Calculated properties

Within LDA, O6 Sr2 Ti1 V1 (P4/mmm) is found to have a magnetization M of 0.05 μ_B/atom.
MnFeAs (P4/nmm) (+0.5% biaxial strain in the (001) plane) was studied in GGA-PBEsol, where its magnetization M equals 0.00 μ_B/atom.
As2 Eu1 Pt2 (P4/nmm) was studied in PBE+U, where its magnetization M equals 0.00 μ_B/atom.
Within r²SCAN, La3Mn3Al2C2 (P-4m2) (at 8 GPa) is found to have a magnetization M of 0.90 μ_B/atom.